Simulation summary

LaThN2I in P21/m
functional: HSE06
remark: without LO-TO splitting
highest zone-center phonon: 616 cm-1

ordered In0.2Ga0.6Al0.2P in R3m, on the lattice of InGa3AlAs5
functional: HSE06
remark: without LO-TO splitting
highest zone-center phonon: 406 cm-1

Ga5InSb6 in P3m1, -3% biaxial strain in the (10-10) plane, other dimensions held
functional: r2SCAN
remark: without LO-TO splitting
highest zone-center phonon: 238 cm-1

GaPt8 in I4/mmm
functional: GFN1-xTB (tight binding)
remark: without LO-TO splitting
highest zone-center phonon: 139 cm-1

ordered In0.4Al0.6P0.2As0.8 in I-4m2, at 8 GPa
functional: r2SCAN
remark: without LO-TO splitting
highest zone-center phonon: 449 cm-1

ordered ZrMoAl0.75Ga0.25 in Amm2, +2.4% biaxial strain in the (001) plane
functional: PET-OMat-S (machine-learned potential)
remark: without LO-TO splitting
highest zone-center phonon: 338 cm-1

BeSiP2 in Pna21
functional: PBEsol
remark: without LO-TO splitting
highest zone-center phonon: 602 cm-1

ZnPtAuSc in F-43m
functional: LDA
remark: without LO-TO splitting
highest zone-center phonon: 245 cm-1

NiAs-type niobium monosulfide, +2% uniaxial strain along [1-100]
functional: HSE06
remark: without LO-TO splitting
highest zone-center phonon: 391 cm-1

NiFe2Mo in P4/mmm, at 2.5 GPa
functional: MACE-MPA-0 (machine-learned potential)
remark: without LO-TO splitting
highest zone-center phonon: 246 cm-1

TiW4C5 in P-6m2
functional: PBEsol
remark: without LO-TO splitting
highest zone-center phonon: 740 cm-1

Lu4Ba3O9 in R3, +1.2% biaxial strain in the (10-10) plane
functional: r2SCAN
remark: without LO-TO splitting
highest zone-center phonon: 670 cm-1